DFT results

Q: What does PBEsol give for trigonal NiAgIn$_2$ (P$\bar{3}$m1)?
A: The DOS near E$_F$ (about ±0.4 eV) is 0.483 states/eV per atom and the maximum phonon frequency at Γ (simulation cell) is 230.2 cm⁻¹.

Task: estimate the PBEsol result for cubic Sr$_6$ZrSe$_8$ (Fm$\bar{3}$m).
Answer: bulk modulus K 41 GPa

Q: What does MS1 give for tetragonal Sc$_2$MoZn (P4/mmm)?
A: The DOS near E$_F$ (about ±0.2 eV) is 1.183 states/eV per atom and the mean carrier speed at the Fermi energy is 3.453 10⁵ m/s.

Q: What does SCAN give for cubic Rb$_2$VMnF$_6$ (Fm$\bar{3}$m)?
A: The maximum atom-resolved spin moment is 4.594 Bohr magnetons.

Task: estimate the r²SCAN result for trigonal RbHgBiBr$_6$ (P312).
Answer: ΔE$_f$ -1.12 eV per atom

Q: What does PBEsol give for rhombohedral MnO (R3m) (on the lattice of CoO)?
A: The mean nearest-neighbour (NN) spacing is 1.843 Å and the mean Mn-site bond distance (CN = 4) is 1.900 Å.

Q: What does PBEsol give for orthorhombic SrPdH$_4$ (Immm)?
A: The ΔE$_f$ is -0.43 eV per atom.

Q: What does r²SCAN give for monoclinic In$_2$AlGaP$_2$Sb$_2$ (Cm) (-0.8% biaxial strain in the (010) plane) (remark: without LO-TO splitting)?
A: The highest optical phonon frequency at Γ is 366 cm⁻¹.